HfO2 (amorphous, 6.7 OH/nm²) with the adsorbate from Ru(dmbd)(CO)3 → Ru(dmbd)(CO)2* + CO, H2 adsorbed, 1.19 nm² periodic slab model by r2SCAN+rVV10 (remark: not checked against measurements; one patch of a glass that a learned potential made; the precursor's own reaction is doubtful) -> energy of molecular adsorption, with negative values meaning bound -0.13 eV
methylated amorphous SiO2 with 2.8 Si-CH3/nm² and 1.4 OH/nm² (model of SiOCH), reaction C2H3O2* + HCl → AcOH + Cl* at a full inhibitor layer of acetic acid (bound by AcOH + OH* → C2H3O2* + H2O; 0.7 per nm²), 1.45 nm² periodic slab model by rev-vdW-DF2//r2SCAN+rVV10 (remark: r2SCAN+rVV10 missed its lab check on layers' densities and losses; a higher saddle may lie on the way; one patch of a glass that a learned potential made; the saddle covers only part of the step; the slab may have a lower form) -> activation barrier from the adsorbed state 0.64 eV, ΔE‡ relative to the separated reactants 0.29 eV
β-Si3N4(0001) with 6.0 OH and 6.0 NH per nm², carrying the product of Ru(chd)(CO)3 → Ru(chd)(CO)2* + CO, reaction Ru(chd)(CO)2* + H2 → Ru(chd)(CO)2(H2) (which leaves the surface), in-plane cell area 1.50 nm², pressure of the gas 10 Pa by transition-state theory on r2SCAN+rVV10 (remark: not checked against measurements; the reference surface relaxed to a lower form; the slab has a lower form) -> log10 of the first-order rate constant for desorption of the gaseous product in s⁻¹ at 250 °C 12.9, lg of the reactive collision probability at the surface at 250 °C -4.8
bare ruthenium(0001), H2 adsorbed on a full inhibitor layer of 1-hexyne (bound by BuCCH → C6H9* + ½ H2; 6.3 per nm²), in-plane cell area 1.57 nm², pressure of the gas 10 Pa by transition-state theory on rev-vdW-DF2//r2SCAN+rVV10 (remark: r2SCAN+rVV10 missed its lab check on layers' densities and losses) -> base-10 logarithm of the equilibrium fractional coverage of the intact adsorbate at 250 °C, without reactions -6.8
bare a-Al2O3, reaction HfCl4 → HfCl3* + Cl* at a full inhibitor layer of aniline (bound by aniline → C6H6N* + H*; 2.7 per nm²), less one molecule per cell,, in-plane cell area 1.11 nm², pressure of the gas 10 Pa by transition-state theory on r2SCAN+rVV10 (remark: not checked against measurements; one patch of a glass that a learned potential made; the product can fall back, so it assumes a further step that takes 1 s; with estimated vibrations) -> log10 of the site-normalised net rate (s⁻¹) at 150 °C, parallel reactions not considered -0.3, log10 of the site-normalised net rate (s⁻¹) at 250 °C, parallel reactions not considered -0.1, log10 of the site-normalised net rate (s⁻¹) at 350 °C, parallel reactions not considered -0.3
native oxide of Co metal (wurtzite CoO(0001) model, 5.7 bridging OH groups per nm²), reaction Mo(C6H6)2 → C12H11Mo* + H* (by C-H scission), in-plane cell area 1.40 nm², pressure of the gas 10 Pa by transition-state theory on optB88-vdW//r2SCAN+rVV10 (remark: r2SCAN+rVV10 missed its lab check on sticking probabilities; a lower path may exist; a structure isn't fully relaxed; the product can fall back, so it assumes a further step that takes 1 s; this method nearly closes the oxide's gap; with estimated vibrations) -> log10 of the site-normalised net rate (s⁻¹) at 150 °C, parallel reactions not considered -17.5, log10 of the site-normalised net rate (s⁻¹) at 250 °C, parallel reactions not considered -16.6, log10 of the site-normalised net rate (s⁻¹) at 350 °C, parallel reactions not considered -16.0, log10 of the site-normalised net rate (s⁻¹) at 450 °C, parallel reactions not considered -15.5
disordered RuO2 layer on Ru(0001), with 3.8 OH per nm² (a model of ruthenium's native oxide), carrying the product of O-H* + Ru(tmm)(CO)3 → O-Ru(CO)3(tmm·H)*, reaction Ru(CO)3(tmm·H)* + H2 → RuH(CO)3* + tmm·H2, 1.57 nm² periodic slab model by rev-vdW-DF2//r2SCAN+rVV10 (remark: not checked against measurements; a higher saddle may lie on the way; its electronic state is in doubt; one patch of a glass that a learned potential made) -> ΔE‡ relative to the separated reactants 1.10 eV
Si(100)-(2×1), with one H on each dimer atom, MoOCl4 adsorbed, 1.18 nm² cell by transition-state theory on optB88-vdW//r2SCAN+rVV10 (remark: not checked against measurements; an electron probably moves on adsorption) -> Arrhenius E_des for intact molecular desorption at 250 °C 0.81 eV, log10 of the rate constant for non-dissociative desorption in s⁻¹ at 150 °C 6.9, log10 of the rate constant for non-dissociative desorption in s⁻¹ at 250 °C 8.8, log10 of the rate constant for non-dissociative desorption in s⁻¹ at 350 °C 10.0, log10 of the rate constant for non-dissociative desorption in s⁻¹ at 450 °C 10.9
bare TiN(100), reaction Ru(EtCp)2 → C14H17Ru* + H* (by C-H scission, on the surface's metal atoms; Ru(EtCp)2 = bis(ethylcyclopentadienyl)ruthenium) at a full inhibitor layer of diethyl disulfide (bound by Et2S2 → 2 C2H5S*; 2.8 per nm²), less one molecule per cell,, 1.78 nm² cell by rev-vdW-DF2//r2SCAN+rVV10 (remark: not checked against measurements; other bonds change too) -> energy of the adsorbed products relative to the separated reactants 1.41 eV
a-MoO3 with 4.1 OH/nm² (Mo native oxide model), reaction O-H* + Ru(EtCp)2 → O-Ru(EtCp)* + EtCpH (Ru(EtCp)2 = bis(ethylcyclopentadienyl)ruthenium) at a full inhibitor layer of ethanol (bound by EtOH + OH* → C2H5O* + H2O; 3.4 per nm²), less one molecule per cell,, in-plane cell area 1.46 nm², pressure of the gas 10 Pa by transition-state theory on r2SCAN+rVV10 (remark: not checked against measurements; a structure isn't fully relaxed; from a constrained structure, not a true saddle; one patch of a glass that a learned potential made; the adsorbed precursor is ionized, so this holds only at about one per cell; with estimated vibrations) -> log10 of the site-normalised net rate (s⁻¹) at 150 °C, parallel reactions not considered -7.9, log10 of the site-normalised net rate (s⁻¹) at 250 °C, parallel reactions not considered -6.5, log10 of the site-normalised net rate (s⁻¹) at 350 °C, parallel reactions not considered -5.6
bare platinum(111), MoCl5 adsorbed on a full inhibitor layer of butanethiol (bound by BuSH → C4H9S* + ½ H2; 5.4 per nm²), 1.67 nm² periodic slab model by transition-state theory on r2SCAN+rVV10 (remark: not checked against measurements; each molecule is taken to wait as the bound ion; the adsorbed precursor is ionized, so this holds only at about one per cell; with estimated vibrations) -> Arrhenius E_des for intact molecular desorption at 400 °C 1.29 eV, log10(ν_des / s⁻¹) for desorption of the intact molecule at 400 °C 16.8, log10 of the rate constant for non-dissociative desorption in s⁻¹ at 250 °C 4.4, log10 of the rate constant for non-dissociative desorption in s⁻¹ at 400 °C 7.2, log10 of the rate constant for non-dissociative desorption in s⁻¹ at 550 °C 9.0
bare Cu(100), reaction [C4H9S]* + Ru(EtCp)2 → EtCp* + [C4H9S]Ru(EtCp) (Ru(EtCp)2 = bis(ethylcyclopentadienyl)ruthenium) at a full inhibitor layer of butanethiol (bound by BuSH → C4H9S* + ½ H2; 5.9 per nm²), less one molecule per cell,, 1.01 nm² cell by rev-vdW-DF2//r2SCAN+rVV10 (remark: not checked against measurements; a higher saddle may lie on the way; an inhibitor lifts off the surface, over an unknown barrier; from a constrained structure, not a true saddle; includes a rearrangement of the surface; the reference layer relaxed to a lower form; the top may be a constrained point on the way into the layer) -> ΔE‡ relative to the separated reactants 2.85 eV
Cu2O(100) with a bridging OH density of 5.6 nm⁻², as a model of the native oxide on Cu, reaction O-[C6H11]* + Ru(EtCp)2 → O-Ru(EtCp)* + [C6H11]EtCp (Ru(EtCp)2 = bis(ethylcyclopentadienyl)ruthenium) at a full inhibitor layer of 3-hexyne (bound by hexyne + H* → C6H11*; 2.8 per nm²), in-plane cell area 1.43 nm², pressure of the gas 10 Pa by transition-state theory on optB88-vdW//r2SCAN+rVV10 (remark: not checked against measurements; from a constrained structure, not a true saddle; the final products' energy is unknown; with estimated vibrations) -> log10 of the site-normalised net rate (s⁻¹) at 150 °C, parallel reactions not considered -49.3, log10 of the site-normalised net rate (s⁻¹) at 250 °C, parallel reactions not considered -40.0, log10 of the site-normalised net rate (s⁻¹) at 350 °C, parallel reactions not considered -33.6
bare cobalt(0001), reaction [C6H5N]H* + CoCp(CO)2 → [C6H5N]Co(CO)2* + CpH (CoCp(CO)2 = dicarbonyl(cyclopentadienyl)cobalt) at a full inhibitor layer of aniline (bound by aniline → C6H6N* + ½ H2; 2.0 per nm²), less one molecule per cell,, 1.47 nm² periodic slab model by r2SCAN+rVV10 (remark: other bonds change too) -> q_Bader of the reacting N atom at the transition state -1.19 e, q_Bader of the reacting H atom at the transition state 0.31 e, q_Bader of the reacting Co atom at the transition state 0.58 e, q_Bader of the reacting C atom at the transition state -0.16 e
bare tungsten(110), bis(ethylcyclopentadienyl)ruthenium adsorbed on a full inhibitor layer of butanethiol (bound by BuSH → C4H9S* + ½ H2; 6.1 per nm²), less one molecule per cell,, in-plane cell area 1.48 nm², pressure of the gas 10 Pa by transition-state theory on rev-vdW-DF2//r2SCAN+rVV10 (remark: not checked against measurements; the reference layer relaxed to a lower form; with estimated vibrations) -> base-10 logarithm of the equilibrium fractional coverage of the intact adsorbate at 250 °C, without reactions -10.1
pristine cubic TaN(100), distorted, reaction Ta(NMe2)5 → Ta(NMe2)4* + NMe2* (Ta(NMe2)5 = pentakis(dimethylamido)tantalum) at a full inhibitor layer of bis(dimethylamino)dimethylsilane (bound by SiMe2(NMe2)2 → SiC4H12N* + C2H6N*; 1.3 per nm²), less one molecule per cell,, in-plane cell area 1.54 nm², pressure of the gas 10 Pa by transition-state theory on r2SCAN+rVV10 (remark: not checked against measurements; from a constrained structure, not a true saddle; its electronic state is in doubt; the ideal slab's distortion is peculiar to this cell; with estimated vibrations) -> log10 of the gross forward rate per site in s⁻¹ at 250 °C, not corrected for the reverse reaction 4.1